Calculated properties

* orthorhombic MgPo2Rb2 [Ibam]: GGA-PBEsol theoretical band gap 1.41 eV
* tetragonal Cu5GaZn2 [I4/mmm]: MACE-MPA-0 (machine-learned potential) bulk modulus 115 GPa
* orthorhombic Cl3IO8Rb4 [Imm2], uniaxially strained by -2% along [010]: r²SCAN lattice constant a 6.503 Å, lattice constant b 15.36 Å, lattice constant c 6.498 Å, density 3.598 g/cm³, mean distance to the nearest neighbour 1.968 Å, shortest distance from O to its first shell of neighbours 1.573 Å
* orthorhombic AsNbV2 [Cmcm]: GGA-PBEsol density of states within about 0.2 eV of the Fermi level 0.718 states/eV per atom
* trigonal Se2SnTe2Zr [P-3m1], -3% equibiaxial strain in (0001): HSE06+D3(BJ) density of states within about 0.2 eV of the Fermi level 0.209 states/eV per atom
* Ta2VO6 [P42/mnm], +2% biaxial strain in the (001) plane: GGA-PBEsol (remark: not the ground state) reflectance at 589 nm 12.08 %, refractive index at 589 nm 1.746, extinction coefficient at 589 nm 0.635, refractive index at 193 nm 1.997, extinction coefficient at 193 nm 1.409
* tetragonal FeO6PbSr2 [I4/m]: vdW-DF-cx (remark: not the ground state) density of states within about 0.2 eV of the Fermi level 0.255 states/eV per atom, spin polarisation near the Fermi level -46.09 %, largest spin moment on one atom 2.513 μB
* tetragonal Ag2MgSiTe4 [I-4]: r²SCAN formation energy -0.34 eV per atom
* Mn2IrCo2PtAl2 [Imma]: r²SCAN magnetic moment 1.17 μB per atom
* triclinic C10H12P2O4 [P-1], P = 2 GPa: HSE06+D3 electron effective mass 1.29 electron masses
* WNb3S7Te [Pm]: r2SCAN+rVV10 density of states within about 0.4 eV of the Fermi level 0.541 states/eV per atom
* tetragonal Al4CoCuNi2 [P4mm]: r²SCAN lowest optical phonon at the zone centre (negative if imaginary) 118.3 cm⁻¹